GaRuZrMg (F-43m); PBEsol; bulk modulus 132 GPa